Calculated properties

formula & symmetry & case & functional & remark & result & expt. \\
\hline
Ca$_{2}$In$_{4}$O$_{7}$S & No. 160 & - & r²SCAN & - & V/N 15.1 A^3/atom & - \\
CoCuIn2 & Imm2 & - & MACE-MPA-0 (machine-learned potential) & without LO-TO splitting & top zone-centre optical mode 236 cm^-1 & - \\
O$_{3}$RbTa & No. 221 & - & r2SCAN50 & - & calculated E$_{g}$^dir 7.032 eV & - \\
Sc6P3TeSe2 & C2/m & - & r2SCAN+D3(BJ)-ATM+SOC & - & E$_{form}$ -1.79 eV per atom & - \\
AlCuInLiTe$_{4}$ & No. 82 & +2% strain applied along the [110] axis & GGA-PBEsol & - & calculated E$_{g}$^dir 1.132 eV & - \\
CaCo$_{2}$Si$_{2}$ & No. 139 & +1.2% equibiaxial strain in (001) & HSE & - & V/N 14.9 A^3/atom & - \\
cubic CdSe & No. 216 & - & r²SCAN & - & direction-averaged lattice contribution to the thermal conductivity at 300 K 9.144 W/m-K; average lattice thermal conductivity of the isotopically pure crystal at 300 K 9.484 W/m-K & CdSe (wurtzite, P63mc): thermal conductivity 0.09 W/(cm K), or 9 W/(m K) (300 K) \\
NaAcSbH & P-6m2 & +2% uniaxial strain along [0001], other dimensions held & GGA-PBEsol & - & ΔE vs. the undeformed cell 2.475 meV per atom; applied uniaxial stress (σ > 0 for tension) 1.704 GPa & - \\
Al$_{3}$PtRu$_{2}$ & No. 65 & - & HSE & without LO-TO splitting & top zone-centre optical mode 355 cm^-1 & - \\
ScPt2Pd & P4/mmm & - & HSEsol & - & V/N 15.3 A^3/atom & - \\
Mg4AuSn & I422 & - & AM05+SOC & doubtful: it includes the strain energy of another functional's geometry & E$_{form}$ -0.21 eV per atom & - \\
CuScSe$_{2}$ & No. 122 & - & PET-OMat-S (machine-learned potential) & - & bulk elastic modulus 58 GPa & - \\
La4Pt2Cu5Ag & Fmm2 & - & r²SCAN & - & E$_{form}$ -0.51 eV per atom & - \\
ordered ScSe$_{0.5}$S$_{0.5}$ & No. 166 & - & PET-OMat-S (machine-learned potential) & - & elastic-constant Debye temperature T$_{D}$ 389.8 K & - \\
3R-AlCuO$_{2}$ & - & - & rigid-ion Morse (force field) & - & lowest ω$_{opt}$(Γ) (< 0 if imaginary) -82.76 cm^-1 & - \\
Ag$_{2}$BaMgSi & No. 119 & - & AM05 & - & calculated band gap E$_{g}$ 0.00 eV & - \\
MoPt & Pmma & -2.4% biaxial strain in the (010) plane, other dimensions held & SevenNet-l3i5 (machine-learned potential) & - & lowest ω$_{opt}$(Γ) (< 0 if imaginary) 56.56 cm^-1 & - \\
Au$_{3}$BCa & No. 99 & - & r²SCAN & - & E$_{form}$ -0.34 eV per atom & - \\
LaInSiGe & P3m1 & - & HSE12 & - & average DOS within approximately ±0.4 eV of the Fermi level 0.240 states/eV per atom; highest zone-center phonon frequency of the computed cell 303.6 cm^-1 & - \\
AsBa$_{2}$O$_{3}$S$_{3}$Sc & No. 42 & - & r²SCAN & - & V/N 19.5 A^3/atom & - \\
ordered HfSi$_{0.5}$Ge$_{0.5}$O$_{4}$ & No. 119 & - & r²SCAN & - & density ρ 7.237 g cm⁻³; ⟨d$_{NN}$⟩ 1.754 Å; a-axis lattice constant 6.632 Å; c-axis length 6.111 Å; average distance from Si to its 4 nearest neighbors 1.631 Å; average distance from Ge to its 4 nearest neighbors 1.732 Å & - \\
Ir$_{3}$V$_{2}$ & No. 139 & - & LDA & - & average DOS within approximately ±0.2 eV of the Fermi level 1.463 states/eV per atom & - \\
wurtzite MgSe & No. 186 & -1% equibiaxial strain in (0001) & PBEsol+D3(BJ) & - & lowest ω$_{opt}$(Γ) (< 0 if imaginary) 47.89 cm^-1; ⟨ε$_{∞}$⟩ 4.728; directionally averaged long-wavelength refractive index 2.174; optical anisotropy Δn (n$_{e}$ − n$_{o}$) 0.030 & unstrained MgSe (phase not stated): refractive index 2.44 (at 589 nm); unstrained MgSe (rock salt, Fm-3m): electronic permittivity 5.9 \\
SiTe$_{2}$ & No. 72 & -0.75% equibiaxial strain in (001) & vdW-DF-cx & - & lowest ω$_{opt}$(Γ) (< 0 if imaginary) 48.06 cm^-1 & - \\
AuMoV$_{2}$ & No. 123 & in the Ti$_{2}$MoAu lattice & r²SCAN & without LO-TO splitting & top zone-centre optical mode 252 cm^-1 & - \\
As4Se3 & R-3m & at 1.5 GPa & sX-LDA & - & V/N 20.6 A^3/atom & - \\
GaN$_{4}$Sc$_{2}$Y & No. 47 & - & PET-OMAD-S (machine-learned potential) & - & lowest ω$_{opt}$(Γ) (< 0 if imaginary) -97.52 cm^-1 & - \\
Be2Zn3CdSe2Te4 & C2 & - & GGA-PBEsol & - & calculated band gap E$_{g}$ 1.26 eV & - \\
Ag$_{2}$Al & No. 225 & - & LDA & - & calculated band gap E$_{g}$ 0.00 eV & - \\
ordered MgMnSi$_{0.75}$Ge$_{0.25}$ & No. 107 & uniaxially strained by +1.5% along [110], zero transverse strain & rev-vdW-DF2 & not the ground state; doubtful: the result may owe much to the strain of another method's geometry & total magnetic moment per atom 0.63 μ_B/atom & - \\
pyrite-type MgO$_{2}$ & - & (001) in-plane biaxial strain of -4.5%, no out-of-plane cell relaxation & r²SCAN & without LO-TO splitting & top zone-centre optical mode 963 cm^-1 & - \\
Pd$_{5}$Sn & No. 12 & +1.5% equibiaxial strain in (010) & PET-OMat-S (machine-learned potential) & - & V/N 16.1 A^3/atom & - \\